Simulation summary

compound & space group & system & experimental value & functional & remark & result \\
\hline
zinc blende gallium monoarsenide (110) surface & - & 10.0 Å thin film & surface energy 0.76 J/m² ((110) face, fracture surface energy) & PBEsol+D3(BJ) & doubtful: it includes the strain energy of another functional's geometry & surface energy 0.97 J/m² \\
L12 Fe$_{3}$Ge & - & - & saturation moment per atom 1.65 μB (cubic) & WC & - & magnetic moment 1.58 μB per atom \\
Ag$_{6}$InLiO$_{4}$ & No. 166 & - & - & LDA & doubtful: it includes the strain energy of another functional's geometry & formation energy -0.40 eV per atom \\
AlGa$_{2}$As$_{2}$Sb & No. 44 & - & - & PBEsol & - & bulk modulus 63 GPa \\
WRuN & P4/nmm & C substituting for N, 12.5% C & - & PBE & - & lattice constant a 2.837 Å; lattice constant c 8.782 Å; mean distance from the doped site to its 5 nearest neighbours 2.060 Å; change in volume per atom 0.735 % \\
NiFeB$_{2}$ (100) surface & No. 31 & 4.6 Å thin film & - & PBE & doubtful & surface energy 2.94 J/m² \\
GaInAsSb & R3m & (11-20) surface, 4.4 Å film & - & PET-OMat-S (machine-learned potential) & - & surface energy 0.27 J/m² \\
ZnHgSeTe & No. 160 & - & - & PBE+D3(BJ) & doubtful: it includes the strain energy of another functional's geometry & formation energy -0.25 eV per atom \\
orthorhombic-II zirconium(IV) oxide (001) surface & - & 9.7 Å thin film & ZrO2 (monoclinic, P21/c): mean surface energy 1.9 J/m² (surface enthalpy, derived from experimental data) & PBEsol & - & surface energy 1.21 J/m² \\
ordered WS$_{1.5}$Te$_{0.5}$ & No. 31 & - & - & r²SCAN+rVV10 & doubtful & electron effective mass 0.52 electron masses \\
ilmenite-type LiTaO3 & R-3 & (11-20) surface, 7.9 Å film & - & AM05 & - & electron affinity 2.76 eV \\
ordered Mg$_{0.5}$Zn$_{0.5}$O & No. 166 & neutral fluorine interstitial (F$_\text{i}$), vs. pure elements, 28 atoms/cell & - & PBE+D3(BJ) & doubtful: it includes the strain energy of another functional's geometry & formation energy 2.09 eV \\